Within HSE, monoclinic InAgSe2 [P2/m, No. 10] (at the lattice parameters of YAgSe2) is found to have a calculated smallest direct gap of 0.476 eV. Experimentally, unstrained InAgSe2 (chalcopyrite, I-42d) has a band gap of 1.24 eV (direct).
tetragonal SrLaTi2O6 [I-42m, No. 121] was studied in HSE, where its density of states within about 0.2 eV of the Fermi level equals 0.235 states/eV per atom.
hexagonal HfTe [P-6m2, No. 187] (external pressure of 4 GPa) was studied in rev-vdW-DF2, where its volume equals 22.8 Å³/atom.
tetragonal Ti3Ir2Pt [P4/mmm, No. 123] (biaxially strained by -1.2% in the (001) plane) was studied in PBEsol+DMFT, where its largest lasting moment of a d shell in the paramagnet equals 0.228 μB, its largest instantaneous moment of a d shell equals 1.600 μB and its mass enhancement of the quasiparticles equals 1.188.